DFT results

transition-state theory on ωB97M-V//r2SCAN+rVV10 gives the reaction F* + RuO4 → RuO4F* (bound by one of its O in the place of that F) on SiO$_2$ (amorphous, 4.1 surface F per nm²) (1.45 nm² cell, gas at 10 Pa) (remark: r2SCAN+rVV10 missed its lab check on sticking probabilities; its electronic state is in doubt; one patch of a glass that a learned potential made; the saddle may be that of another motion; the slab has a lower form; with estimated vibrations) a log10 of the first-order rate constant for reaction of the adsorbed species, in s⁻¹, at 250 °C of -4.8.
transition-state theory on optB88-vdW//r2SCAN+rVV10 gives the reaction [C4H9S]* + MoO2Cl2 → Cl* + [C4H9S]MoO2Cl* at a full inhibitor layer of butanethiol (bound by BuSH → C4H9S* + ½ H2; 5.7 per nm²), less one molecule per cell, on bare Ru(0001) surface (1.57 nm² cell, gas at 10 Pa) (remark: not checked against measurements; from a constrained structure, not a true saddle; the adsorbed precursor is ionized, so this holds only at about one per cell; the top may be a constrained point on the way into the layer; with estimated vibrations) a log10 of the first-order rate constant for reaction of the adsorbed species, in s⁻¹, at 400 °C of 4.4.
transition-state theory on optB88-vdW//r2SCAN+rVV10 gives the reaction Mo(MeCp)(CO)2(NO) → Mo(MeCp)(CO)(NO)* + CO (Mo(MeCp)(CO)2(NO) = dicarbonyl(methylcyclopentadienyl)(nitrosyl)molybdenum) on hydroxylated m-ZrO$_2$(-111) with 4.5 bridging OH/nm² (1.33 nm² cell, gas at 10 Pa) (remark: r2SCAN+rVV10 missed its lab check on sticking probabilities; a lower path may exist) a log10 of the first-order rate constant for reaction of the adsorbed species, in s⁻¹, at 250 °C of 4.0.
transition-state theory on rev-vdW-DF2//r2SCAN+rVV10 gives the reaction O-H* + HfCp2Cl2 → O-Hf(C5H5)Cl2* + CpH (HfCp2Cl2 = dichlorobis(cyclopentadienyl)hafnium) at a full inhibitor layer of acetylacetone (enol) (bound by Hacac + OH* → C5H7O2* + H2O; 3.3 per nm²), less one molecule per cell, on amorphous HfO$_2$ surface with an OH density of 6.7 nm⁻² (1.19 nm² cell, gas at 10 Pa) (remark: not checked against measurements; from a constrained structure, not a true saddle; one patch of a glass that a learned potential made; with estimated vibrations) a log10 of the first-order rate constant for reaction of the adsorbed species, in s⁻¹, at 250 °C of -13.3.
transition-state theory on optB88-vdW//r2SCAN+rVV10 gives the reaction HfCp(NMe2)3 → C11H22HfN3* + H* (by C-H scission; HfCp(NMe2)3 = (cyclopentadienyl)tris(dimethylamido)hafnium) at a full inhibitor layer of butylphosphonic acid (bound by BuPO3H2 → PC4H10O3* + ½ H2; 5.4 per nm²), less one molecule per cell, on bare Cu(111) surface (1.48 nm² cell, gas at 10 Pa) (remark: not checked against measurements; a surface atom is drawn up, over an unknown barrier; from a constrained structure, not a true saddle; the inhibitors move aside, over an unknown barrier; the reference layer relaxed to a lower form; with estimated vibrations) a log10 of the first-order rate constant for reaction of the adsorbed species, in s⁻¹, at 250 °C of -11.5.
transition-state theory on ωB97M-V//r2SCAN+rVV10 predicts that the reaction [C2H3O2]* + HfCp(NMe2)3 → NMe2* + [C2H3O2]Hf(C5H5)(NMe2)2 (HfCp(NMe2)3 = (cyclopentadienyl)tris(dimethylamido)hafnium) at a full inhibitor layer of acetic acid (bound by AcOH + NH2* → C2H3O2* + NH3; 4.3 per nm²) on a-Si$_3$N$_4$ with an areal density of 4.3 per nm² for NH$_2$ and 4.3 per nm² for NH (1.16 nm² cell, gas at 10 Pa) (remark: not checked against measurements; a higher saddle may lie on the way; its edge-sharing tetrahedra may be unusually reactive; one patch of a glass that a learned potential made; the slab has a lower form; with estimated vibrations) has a log10 of the first-order rate constant for reaction of the adsorbed species, in s⁻¹, at 250 °C of -18.1.
transition-state theory on optB88-vdW//r2SCAN+rVV10 gives the reaction Ru(dmbd)(CO)3 → Ru(CO)3* + dmbd* (Ru(dmbd)(CO)3 = tricarbonyl(2,3-dimethylbutadiene)ruthenium) at a full inhibitor layer of butylphosphonic acid (bound by BuPO3H2 → PC4H10O3* + ½ H2; 5.6 per nm²) on pristine (100) surface of TiN (1.78 nm² cell, gas at 10 Pa) (remark: not checked against measurements; a structure isn't fully relaxed; a surface atom is drawn up, over an unknown barrier; from a constrained structure, not a true saddle; its electronic state is in doubt; the inhibitors move aside, over an unknown barrier; with estimated vibrations) a log10 of the first-order rate constant for reaction of the adsorbed species, in s⁻¹, at 250 °C of -81.0.
transition-state theory on rev-vdW-DF2//r2SCAN+rVV10 gives the reaction [C3H7O]* + Hf(NMe2)4 → NMe2* + [C3H7O]Hf(NMe2)3 (Hf(NMe2)4 = tetrakis(dimethylamido)hafnium) at a full inhibitor layer of isopropanol (bound by iPrOH → C3H7O* + ½ H2; 4.0 per nm²) on bare W(110) (1.48 nm² cell, gas at 10 Pa) (remark: not checked against measurements; a structure isn't fully relaxed; from a constrained structure, not a true saddle; includes a rearrangement of the surface; the top may be a constrained point on the way into the layer; with estimated vibrations) a log10 of the first-order rate constant for reaction of the adsorbed species, in s⁻¹, at 250 °C of -14.1.
transition-state theory on rev-vdW-DF2//r2SCAN+rVV10 gives the reaction Mo(CO)6 → Mo(CO)5* + CO at a full inhibitor layer of pivalic acid (bound by tBuCOOH + OH* → C5H9O2* + H2O; 3.6 per nm²), less one molecule per cell, on amorphous Al$_2$O$_3$ surface with an OH density of 7.2 nm⁻² (1.11 nm² cell, gas at 10 Pa) (remark: not checked against measurements; one patch of a glass that a learned potential made; the slab has a lower form; with estimated vibrations) a log10 of the first-order rate constant for reaction of the adsorbed species, in s⁻¹, at 250 °C of -8.6.
transition-state theory on optB88-vdW//r2SCAN+rVV10 gives the reaction Si-H* + Si2H6 → Si-SiH2(SiH3)* + H2 on H/Si(110) (1 H on each first-layer Si) (1.25 nm² cell, gas at 10 Pa) (remark: r2SCAN+rVV10 missed its lab check on sticking probabilities; with estimated vibrations) a log10 of the first-order rate constant for reaction of the adsorbed species, in s⁻¹, at 250 °C of -12.2.
transition-state theory on optB88-vdW//r2SCAN+rVV10 predicts that the reaction Mo(PhEt)2 → Mo(PhEt)* + PhEt* (Mo(PhEt)2 = bis(ethylbenzene)molybdenum) at a full inhibitor layer of bis(dimethylamino)dimethylsilane (bound by SiMe2(NMe2)2 → SiC6H17N2* + ½ H2; 2.0 per nm²) on bare Mo(110) (1.54 nm² cell, gas at 10 Pa) (remark: not checked against measurements; a higher saddle may lie on the way; from a constrained structure, not a true saddle; the inhibitors move aside, over an unknown barrier; with estimated vibrations) has a log10 of the first-order rate constant for reaction of the adsorbed species, in s⁻¹, at 250 °C of -23.3.
transition-state theory on optB88-vdW//r2SCAN+rVV10 gives the reaction butanal → C4H7O* + H* (by C-H scission) on Cu$_2$O(100) slab with 5.6 bridge-bonded OH per nm² (native Cu oxide model) (1.43 nm² cell, gas at 10 Pa) (remark: r2SCAN+rVV10 missed its lab check on sticking probabilities; with estimated vibrations) a log10 of the first-order rate constant for reaction of the adsorbed species, in s⁻¹, at 250 °C of -2.9.